Simulation summary

crystal	system	functional	remark	result
Ru(CO)* on Ru(10-11)	-	rev-vdW-DF2	this method missed its lab check	formation energy w.r.t. Ru(s) + CH₄(g) + H₂O(g) + H₂(g) 1.46 eV
chlorine substituting for oxygen in amorphous InGaZnO₄	relative to half a molecule each of Cl₂ and O₂, electron chemical potential at the CBM, O site with original nearest neighbours Ga at 1.89, 1.89 Å and In at 2.20 Å	HISS	a learned potential made the glass; not checked against measurements; one site in one model	defect formation energy, q = +1 2.67 eV; defect formation energy, q = -1 3.64 eV
BOC(CH3)(CHC(CH3)(O)) adsorbed on Mo(110)	-	r²SCAN+rVV10//rev-vdW-DF2	the same calculation in rev-vdW-DF2 missed its lab check; some starts fell apart, so it may be short-lived	ΔE_f [BH₃(g)/H₂O(g)/CH₄(g)/H₂(g) reference] 1.98 eV
adsorbed BH₂ on Ir(111) with preadsorbed F at 13.6 atoms/nm²	in-plane cell area 1.03 nm²	optB88-vdW//rev-vdW-DF2	the same calculation in rev-vdW-DF2 missed its lab check on clean surfaces	formation energy referenced to gas-phase BH₃ and H₂ -0.66 eV; ΔΔE_ads vs. clean surface (positive = weaker binding) 1.37 eV